orthorhombic Co1 Ir1 La1 Zr2 in Cmcm / PBEsol / N(E) within ~0.2 eV of E_F 0.720 states/eV per atom / polycrystalline shear modulus in the Voigt-Reuss-Hill approximation 33.78 GPa / Young's modulus (Voigt–Reuss–Hill average) 92.71 GPa / Voigt-Reuss-Hill Poisson ratio ν_VRH 0.372 / longitudinal wave speed c_L in a polycrystal 4.263 km/s / aggregate shear-wave velocity V_S 1.923 km/s
orthorhombic Al3 Pt1 Ru2 in Cmmm, at 4.5 GPa / r²SCAN / N(E) within ~0.2 eV of E_F 0.214 states/eV per atom
Pt2Si in I4/mmm, +3.6% shear strain between [110] and [001] / HISS / N(E) within ~0.2 eV of E_F 0.194 states/eV per atom / average v_F 12.96 10⁵ m/s / energy relative to the unstrained structure 4.492 meV/atom / shear stress 2.677 GPa
cubic Nb3 Ru1 in Pm-3n / WC / N(E) within ~0.2 eV of E_F 0.729 states/eV per atom / energy difference ΔE with respect to the P4/mmm phase 6.47 meV/atom
WRu3 in Pmmn / WC / N(E) within ~0.2 eV of E_F 0.989 states/eV per atom
Pt2Ge in I4/mmm / PBEsol / N(E) within ~0.2 eV of E_F 0.268 states/eV per atom / average v_F 10.36 10⁵ m/s / polycrystalline shear modulus in the Voigt-Reuss-Hill approximation 54.88 GPa / Young's modulus (Voigt–Reuss–Hill average) 151.1 GPa / C11 265.0 GPa / C12 211.3 GPa
hexagonal Ag3 Si2 Sr1 in P6/mmm / HISS / N(E) within ~0.2 eV of E_F 0.424 states/eV per atom
La6MnZnN2 in I4/mmm, +2.4% biaxial strain in the (110) plane / PBEsol+SOC / N(E) within ~0.2 eV of E_F 0.996 states/eV per atom / largest local spin magnetic moment μ_spin 3.638 Bohr magnetons / maximum absolute site-resolved orbital moment m_orb 0.009 Bohr magnetons
hexagonal Al1 Pd1 Ti1 in P-62m / r²SCAN / N(E) within ~0.2 eV of E_F 0.662 states/eV per atom
Hf3VC4 in Pm-3m / HSEsol / N(E) within ~0.2 eV of E_F 0.183 states/eV per atom
tetragonal Ag2 Au2 La1 in I4/mmm / HSE06 / N(E) within ~0.2 eV of E_F 0.354 states/eV per atom
orthorhombic Mo2 Si6 V1 in C222, on the lattice of Ti2VSi6 / r²SCAN / N(E) within ~0.2 eV of E_F 0.301 states/eV per atom